Computed values

r2SCAN meta-GGA gives a random solid solution of TiMgRh (I4/mmm, #139) a volume of 16.2 Å³/atom.